Compound & System & Functional & Total spin-up minus spin-down population of the In atoms [electrons] & Total spin-up minus spin-down population of the Ir atoms [electrons] & Total spin-up minus spin-down population of the O atoms [electrons] \\
\hline
c-indium oxide & Ir_{In} defect, charge +1, spin 1/2, on the In site with 6 O at a mean 2.18 Å, about Ci symmetry & DD-PBE0 on HSE06 geometries & 0.02 & 0.73 & 0.24 \\